fcc Ar (Fm-3m), at 3 GPa
functional: HSE06+D3
computed electronic band gap: 10.75 eV
lab value: Ar (fcc, Fm-3m) at ambient pressure: band gap = 14.2 eV

ZrMn6GaPb5 (P-6m2, #187), keeping the ZrMn6GaGe5 lattice
functional: HISS
computed electronic band gap: 0.00 eV